1. gas-phase reaction CH3NCCH2 → CH2CN + CH3: r2SCAN-D4//PBE0-D3(BJ) reaction enthalpy at 298 K 202.2 kJ/mol
2. Si3N4 film on the Si(001) substrate, N atom (bonded to 3 Si at 1.70 to 1.72 Å; 2.6 Å from the defect's centre; 2.1 Å into the amorphous Si3N4 from the interface) at interstitial H (charge -1; 1.1 Å into the amorphous Si3N4 from the interface) in a stack: PBEsol ΔSCF on HSE06 geometries (remark: atoms' shifts narrowly missed their lab check; one small model of the interface) core-level N 1s binding-energy shift (relative to the mean line inside the amorphous Si3N4 without the defect) -0.90 eV, initial-state part of the N 1s shift (relative to the mean line inside the amorphous Si3N4 without the defect) -0.94 eV, final-state (screening) part of the N 1s shift (relative to the mean line inside the amorphous Si3N4 without the defect) 0.04 eV
3. gaseous GeCl2(OMe), name: dichloro(methoxo)germanium: binary-encounter-Bethe (BEB) theory on Hartree-Fock orbitals with an ωB97M-V threshold (remark: not checked against measurements) peak total electron-impact ionization cross section 12.9 Å², electron energy at the peak of the ionization cross section 75 eV
4. bixbyite indium oxide in Ia-3, no. 206, zinc replacing indium complexed with hydrogen at an interstitial site, charge +1, spin 1/2, on the In site with 6 O at a mean 2.19 Å, about C1 symmetry, nucleus: O with 3 In at 2.16 to 2.27 Å, with the most spin: PBEsol on HSE06 geometries isotropic ¹⁷O hyperfine coupling a -22.7 MHz, axial ¹⁷O hyperfine coupling b (A∥ = a + 2b) -79.6 MHz, quadrupole coupling eQVzz/h of ¹⁷O -6.84 MHz, net spin on the atom (in its Voronoi cell) 0.540 electrons
5. WSi2 in I4/mmm, off-center P on W's site: r2SCAN relaxation volume (225-site supercell) 6.6 Å³, distance from the defect atom to the nearest Si atom 2.26 Å, displacement of the P defect atom from the center of its site 0.72 Å, Bader charge of the P defect atom -1.41 e
6. the aqueous conversion of [HfF4(H2O)2] (octahedral, singlet) to [HfF4(H2O)4] (dodecahedral, singlet), balanced by liquid water: ωB97M-V/SMD//B3LYP-D4 with no outer waters (remark: not checked against measurements) standard Gibbs energy change at 25 °C 26.5 kJ/mol
7. gaseous NbCl4(NiPr2): PBE0-D3(BJ) dipole moment 5.87 D, HOMO energy -7.63 eV, calculated HOMO-LUMO gap 4.20 eV, zero-point energy 526.7 kJ/mol, standard entropy at 298 K 561 J/(mol K), harmonic wavenumber of the strongest infrared band 368 cm-1
8. Ni12P5 in I4/m, r2SCAN structure: HSE06 ballistic conductance per area (across the (001) plane) 0.514 ×10¹⁵ S/m², ballistic conductance per area (across the (100) plane) 0.389 ×10¹⁵ S/m², ballistic conductance per area (across the (110) plane) 0.376 ×10¹⁵ S/m², ballistic conductance per area (across the (101) plane) 0.510 ×10¹⁵ S/m², ballistic conductance per area (across the (111) plane) 0.498 ×10¹⁵ S/m²
9. free-standing (100) slab of tetragonal (P42/nmc) ZrO2 with 8 cation layers, hkl relative to a 3.6 Å × 3.6 Å × 5.2 Å cell, unpassivated: r2SCAN+rVV10 (remark: not checked against measurements; the film left that phase as it relaxed, and what it became depends on the search) mean bond length in cation layer 1 (counted from the surface, mean of both faces) 2.114 Å, mean bond length in cation layer 2 (counted from the surface, mean of both faces) 2.142 Å, mean bond length in cation layer 3 (counted from the surface, mean of both faces) 2.122 Å, mean bond length in cation layer 4 (counted from the surface, mean of both faces) 2.132 Å
10. a 5-layer stack of WS2 in AbA CaC BcB CaC AcA stacking, sites lettered from the bottom, anions in capitals: rev-vdW-DF2 with spin-orbit coupling (remark: not checked against measurements) valence band maximum relative to the vacuum above (at Γ) -5.369 eV, share of the valence band maximum on layer 1 from the bottom 10 %, share of the valence band maximum on layer 2 from the bottom 32 %, share of the valence band maximum on layer 3 from the bottom 31 %, share of the valence band maximum on layer 4 from the bottom 22 %, share of the valence band maximum on layer 5 from the bottom 5 %
11. bare Cu(111) surface, ordered monolayer of the alkyne C8H6 (R-C≡CH → RCC* + ½ H2, R = phenyl), packing density 4.55 molecules/nm², 2 per supercell: optB88-vdW on rev-vdW-DF2 geometries (remark: this kind of calculation missed its lab check; such changes were mostly too negative; noisy by about 0.05 eV) change in work function on coating -1.72 eV
12. the reaction SiHBr2* → SiBr2* + H* on Si-terminated C49-TiSi2(021) (axes a < c < b): rev-vdW-DF2 Si-H distance in the transition state (breaking bond) 2.21 Å, magnitude of the transition state's imaginary frequency (rigid slab) 212 cm-1, net Bader charge on the adsorbate in the transition state -0.80 e, zero-point correction to the forward barrier -0.07 eV
13. InGaZnO4 in P2/m, Si on Ga's site next to a vacancy of Ga, Ga and Zn ordered in rows, charge -1, spin 1/2, about C1 symmetry: r2SCAN on HSE06 geometries (remark: this charge is never the stable one) net spin on all the Ga atoms -0.01 electrons, net spin on all the In atoms 0.00 electrons, net spin on all the O atoms 0.95 electrons, net spin on all the Si atoms 0.00 electrons, net spin on all the Zn atoms 0.06 electrons
14. reaction CoO2(g) + e⁻ → CoO⁺(g) + O(g) + 2e⁻: PBE0-D3(BJ)//ωB97X-D3(BJ) (remark: not checked against measurements; a ground state's spin is unsure) thermochemical threshold energy at 0 K 12.09 eV
15. N_O defect in a-In-Ga-Zn-O with a cation ratio of In:Ga:Zn = 1:1:4, at an O site with original Ga–O bonds of 1.84 and 1.88 Å and Zn–O bonds of 2.02 and 2.25 Å, EF at the CBM, referenced to ½N2 and ½O2: HSE06 (relaxed in HSE06) (remark: a learned potential made the glass; not checked against measurements, and a related check on crystals missed; one site in one model) formation energy (charge +1) 5.07 eV, formation energy (charge 0) 4.65 eV
16. the reaction CCCCC* → CCCC* + C* on Ir(111): r2SCAN+rVV10//rev-vdW-DF2 (remark: not checked against measurements) reaction energy (each species adsorbed separately) -0.38 eV